compound  symmetry  functional  elastic Debye temperature [K]
KBiO$_{2}$  R$\bar{3}$m  DFT (LDA)  323.8
CSi3  Cmcm  PET-OMat-S (machine-learned potential)  727.0
In$_{3}$ScAl$_{2}$N$_{6}$  P31m  DFT-PBE  484.7
NbRu$_{2}$Co  P4/mmm  DFT-PBEsol  489.3